{"compound": "Au1 Rh1 Ti2", "space_group": "P4/mmm, no. 123", "method": "r²SCAN", "imaginary part of the interband dielectric function at 0.5 eV": 57, "imaginary part of the interband dielectric function at 0.75 eV": 40, "imaginary part of the interband dielectric function at 1 eV": 44, "imaginary part of the interband dielectric function at 1.25 eV": 38, "imaginary part of the interband dielectric function at 1.5 eV": 30, "imaginary part of the interband dielectric function at 2 eV": 18}
{"compound": "LaYGa2", "space_group": "Amm2", "method": "r²SCAN", "imaginary part of the interband dielectric function at 3 eV": 12, "imaginary part of the interband dielectric function at 5 eV": 9.4}
{"compound": "Au3 Pt1", "space_group": "I4/mmm, no. 139", "method": "r²SCAN", "imaginary part of the interband dielectric function at 0.5 eV": 14, "imaginary part of the interband dielectric function at 0.75 eV": 17, "imaginary part of the interband dielectric function at 1 eV": 32, "imaginary part of the interband dielectric function at 1.25 eV": 23, "imaginary part of the interband dielectric function at 1.5 eV": 19, "imaginary part of the interband dielectric function at 2 eV": 16}
{"compound": "Ir2CoSi", "space_group": "Cmcm", "method": "r²SCAN", "imaginary part of the interband dielectric function at 0.5 eV": 55, "imaginary part of the interband dielectric function at 0.75 eV": 37, "imaginary part of the interband dielectric function at 1 eV": 28, "imaginary part of the interband dielectric function at 1.25 eV": 23, "imaginary part of the interband dielectric function at 1.5 eV": 23, "imaginary part of the interband dielectric function at 2 eV": 20}
{"compound": "BaCaSi", "space_group": "P-62m", "method": "r²SCAN", "imaginary part of the interband dielectric function at 3 eV": 12, "imaginary part of the interband dielectric function at 5 eV": 4.2}
{"compound": "In4 La3 Ni4", "space_group": "Immm, no. 71", "method": "r²SCAN", "imaginary part of the interband dielectric function at 3 eV": 13, "imaginary part of the interband dielectric function at 5 eV": 5.5}
{"compound": "La2 Pt9 Y1", "space_group": "R-3m, no. 166", "method": "r²SCAN", "imaginary part of the interband dielectric function at 3 eV": 14, "imaginary part of the interband dielectric function at 5 eV": 8.0}
{"compound": "BaPdZn11", "space_group": "C2/m", "method": "r²SCAN", "imaginary part of the interband dielectric function at 0.5 eV": 114, "imaginary part of the interband dielectric function at 0.75 eV": 63, "imaginary part of the interband dielectric function at 1 eV": 45, "imaginary part of the interband dielectric function at 1.25 eV": 38, "imaginary part of the interband dielectric function at 1.5 eV": 31, "imaginary part of the interband dielectric function at 2 eV": 25}
{"compound": "Ag5 Br6", "space_group": "C2/m, no. 12", "method": "r2SCAN+rVV10", "imaginary part of the interband dielectric function at 3 eV": 0.12, "imaginary part of the interband dielectric function at 5 eV": 5.7}
{"compound": "Pd7Cu2Ag3", "space_group": "Fmmm", "method": "r²SCAN", "imaginary part of the interband dielectric function at 0.5 eV": 74, "imaginary part of the interband dielectric function at 0.75 eV": 36, "imaginary part of the interband dielectric function at 1 eV": 30, "imaginary part of the interband dielectric function at 1.25 eV": 26, "imaginary part of the interband dielectric function at 1.5 eV": 22, "imaginary part of the interband dielectric function at 2 eV": 16}
{"compound": "Au4 Mg2 Pd1 Zn1", "space_group": "P4/mmm, no. 123", "method": "r²SCAN", "imaginary part of the interband dielectric function at 3 eV": 7.6, "imaginary part of the interband dielectric function at 5 eV": 4.2}
{"compound": "S8 Sc1 Zr4", "space_group": "R-3m, no. 166", "method": "r²SCAN", "imaginary part of the interband dielectric function at 0.5 eV": 7.1, "imaginary part of the interband dielectric function at 0.75 eV": 6.2, "imaginary part of the interband dielectric function at 1 eV": 2.5, "imaginary part of the interband dielectric function at 1.25 eV": 1.2, "imaginary part of the interband dielectric function at 1.5 eV": 2.1, "imaginary part of the interband dielectric function at 2 eV": 2.0}
{"compound": "LaPtSn3", "space_group": "P21/m", "method": "r²SCAN", "imaginary part of the interband dielectric function at 0.5 eV": 36, "imaginary part of the interband dielectric function at 0.75 eV": 30, "imaginary part of the interband dielectric function at 1 eV": 39, "imaginary part of the interband dielectric function at 1.25 eV": 36, "imaginary part of the interband dielectric function at 1.5 eV": 31, "imaginary part of the interband dielectric function at 2 eV": 28}
{"compound": "Au5 Ge2 In2", "space_group": "C2/m, no. 12", "method": "r²SCAN", "imaginary part of the interband dielectric function at 3 eV": 8.4, "imaginary part of the interband dielectric function at 5 eV": 4.5}
{"compound": "Au1 Ge1 Se3", "space_group": "C2/m, no. 12", "method": "r2SCAN+rVV10", "imaginary part of the interband dielectric function at 3 eV": 8.1, "imaginary part of the interband dielectric function at 5 eV": 10}
{"compound": "BaInBi3", "space_group": "Pmn21", "method": "r2SCAN+rVV10", "imaginary part of the interband dielectric function at 0.5 eV": 54, "imaginary part of the interband dielectric function at 0.75 eV": 49, "imaginary part of the interband dielectric function at 1 eV": 36, "imaginary part of the interband dielectric function at 1.25 eV": 27, "imaginary part of the interband dielectric function at 1.5 eV": 22, "imaginary part of the interband dielectric function at 2 eV": 17}